PW91 run on tantalum niobium nitride (TaNb₂N₃) (P-6m2), W_Nb, 1 out of 8 (remark: doubtful: the average over energy may be far from the value at the Fermi level itself, and can even change the other way) finished: density of states within about 0.4 eV of the Fermi level = 0.097 states/eV per atom
PBE run on IrS2 (Pa-3) finished: density of states within about 0.4 eV of the Fermi level = 0.667 states/eV per atom
PBE run on hafnium germanide (HfGe) (P-3m1) finished: density of states within about 0.4 eV of the Fermi level = 0.646 states/eV per atom
r2SCAN run on Au₂InGa₂ intermetallic (P6₃/mmc), Cd_Ga, doped with 25% cadmium finished: density of states within about 0.4 eV of the Fermi level = 0.337 states/eV per atom
PBE run on Ta₆CN₂ (P312), V_N (q = 0) (site 1 of 2), periodic cell with 27 atoms finished: density of states within about 0.4 eV of the Fermi level = 0.443 states/eV per atom
WC run on zirconium niobium nitride (ZrNbN₂) (Pmma), O_N (next to 2 Nb and 4 Zr), doped with 12.5% oxygen finished: density of states within about 0.4 eV of the Fermi level = 0.361 states/eV per atom
PBE run on tantalum titanium nitride (TaTiN₂) (P-6) finished: density of states within about 0.4 eV of the Fermi level = 0.354 states/eV per atom
r2SCAN run on CuGaGe₂O₆ (R3), V_Ge (q = 0) (site 1 of 2), periodic cell with 40 atoms (remark: doubtful) finished: density of states within about 0.4 eV of the Fermi level = 0.277 states/eV per atom
PBE run on GaAlNP (Pmm2), Si_P, 1 out of 8 finished: density of states within about 0.4 eV of the Fermi level = 0.150 states/eV per atom
rev-vdW-DF2 run on Ti2CN (R-3m), neutral Ti vacancy (next to 6 C), 32-atom cell finished: density of states within about 0.4 eV of the Fermi level = 0.294 states/eV per atom
PBEsol run on Ta (Im-3m) finished: density of states within about 0.4 eV of the Fermi level = 1.283 states/eV per atom
LDA (VWN) run on cobalt nickel silicide (CoNiSi₄) (R-3m), Ge_Si (4-fold site), doped with 25% germanium finished: density of states within about 0.4 eV of the Fermi level = 0.222 states/eV per atom
r²SCAN+D3(BJ) run on gamma-brass Au₅Cd₈, V_Au (q = 0) (12-fold site), periodic cell with 26 atoms (remark: doubtful) finished: density of states within about 0.4 eV of the Fermi level = 0.277 states/eV per atom
PBE run on Pt₄Ni₃ intermetallic (Cm) finished: density of states within about 0.4 eV of the Fermi level = 1.430 states/eV per atom, spin polarisation near the Fermi level = -39.69 %, largest spin moment on one atom = 0.747 μB
LDA run on TaRu₂Al intermetallic (P4/mmm) (remark: doubtful: the average over energy may be far from the value at the Fermi level itself, and can even change the other way) finished: density of states within about 0.4 eV of the Fermi level = 0.249 states/eV per atom
SCAN run on molybdenum niobium selenide (MoNbSe₄) (P-6m2), Cl_Se (next to 3 Nb), doped with 25% chlorine (remark: doubtful: the average over energy may be far from the value at the Fermi level itself, and can even change the other way) finished: density of states within about 0.4 eV of the Fermi level = 0.017 states/eV per atom
LDA run on NbTiAl10 (P312) finished: density of states within about 0.4 eV of the Fermi level = 0.617 states/eV per atom
LDA run on ordered Sn₀.₅Ge₀.₅Se₂ (P-3m1) (remark: doubtful) finished: density of states within about 0.4 eV of the Fermi level = 0.278 states/eV per atom
PBEsol run on hafnium titanium niobium nitride (HfTi₂NbN₄) (Pmm2), V_Ti (q = 0) (site 2 of 2), periodic cell with 32 atoms finished: density of states within about 0.4 eV of the Fermi level = 0.337 states/eV per atom
PBEsol run on Y2CO (R-3m), N substituting for O, 1 in 7 finished: density of states within about 0.4 eV of the Fermi level = 0.245 states/eV per atom
PBE run on FeMoAs2 (Pmn21) finished: density of states within about 0.4 eV of the Fermi level = 0.691 states/eV per atom, spin polarisation near the Fermi level = -45.52 %, largest spin moment on one atom = 1.933 μB
LDA run on Ti₂NbAl₉ intermetallic (C2/m) finished: density of states within about 0.4 eV of the Fermi level = 0.357 states/eV per atom
r²SCAN+D3(BJ) run on Mo3NbS8 (P-6m2), P substituting for S (site 4 of 4), 12.5% P (remark: doubtful) finished: density of states within about 0.4 eV of the Fermi level = 0.364 states/eV per atom
PBEsol+D3(BJ) run on GaB₆As (C2) finished: density of states within about 0.4 eV of the Fermi level = 0.134 states/eV per atom